First-principles data

Al0.8125In0.1875P/Ga0.3125In0.6875P interface on a (110) GaAs substrate | HSE06 + spin-orbit coupling | electron barrier from the first layer into the second 0.018 eV | hole barrier from the first layer into the second -0.469 eV | theoretical first layer's gap 2.145 eV | theoretical second layer's gap 1.693 eV